First-principles data

low-density non-crystalline InGaZnO4 (mass density 4.75 g/cm³), Zn atom (bonded to 4 O; 3.35 Å from the defect) at interstitial H (charge -1; as H on metal; nearest metals Ga at 1.6 Å, Ga at 2.0 Å, Ga at 2.8 Å, Zn at 3.3 Å and In at 3.4 Å); HSE06 on r2SCAN geometries (remark: such values missed their lab check; a learned potential made the glass; usually not the lowest form at this charge); ⁶⁷Zn NQCC (C_Q) -19.3 MHz